Calculated properties

HSE run on Tl2S [Fd-3m] finished: theoretical smallest valence-to-conduction band separation at the same k-point = 0.75 eV [experimental value: Tl2S (R-3): band gap 1.2 eV]
HSEsol run on NaSrAs [P-62m, #189] finished: theoretical smallest valence-to-conduction band separation at the same k-point = 1.57 eV, density ρ = 3.89 g/cm³, decomposition energy (negative if stable) = -73 meV per atom
HSE run on Ca2OCl2 [P-3m1, #164] finished: theoretical smallest valence-to-conduction band separation at the same k-point = 6.30 eV
HSE run on ThZr2O6 [C2/c, #15] finished: theoretical smallest valence-to-conduction band separation at the same k-point = 6.03 eV
HSE run on Fr3Ra2SbBr4 [R-3m, #166] finished: theoretical smallest valence-to-conduction band separation at the same k-point = 2.22 eV
GGA-PBE run on nickel(II) fluoride [R-3m, #166] finished: theoretical smallest valence-to-conduction band separation at the same k-point = 1.61 eV [experimental value: NiF2 (P42/mnm): band gap 9.0 eV]
HSEsol run on strontium hydride [Fm-3m, #225] finished: theoretical smallest valence-to-conduction band separation at the same k-point = 3.80 eV, density ρ = 3.05 g/cm³, decomposition energy (negative if stable) = 34 meV per atom [experimental value: SrH2 (distorted PbCl2 type, Pnma): density 3.27 g/cm³]
r²SCAN run on Cu5FeS4 [P-42m] finished: theoretical smallest valence-to-conduction band separation at the same k-point = 0.53 eV [experimental value: Cu5FeS4 (Pbca): band gap 1.0 eV]